Task: estimate the DFT (LDA) result for monoclinic NbTe2 [C2/m] (+0.75% uniaxial strain along [010]).
Answer: density of states within about 0.2 eV of the Fermi level 0.414 states/eV per atom, energy relative to the unstrained cell 0.406 meV/atom and uniaxial stress, positive in tension 0.732 GPa

Q: What does r2SCAN-L give for GaHf2Mn3 [R-3m]?
A: The density of states within about 0.2 eV of the Fermi level is 0.894 states/eV per atom.

Task: estimate the hybrid DFT (HSE06) result for δ′-Ti2N [I41/amd].
Answer: density of states within about 0.2 eV of the Fermi level 0.280 states/eV per atom

Task: estimate the rev-vdW-DF2 result for HfPt2Se4Te2 [Cm] (-1% biaxial strain in the (001) plane).
Answer: density of states within about 0.2 eV of the Fermi level 0.244 states/eV per atom, energy relative to the unstrained cell 1.687 meV/atom and mean in-plane stress, positive in tension -1.031 GPa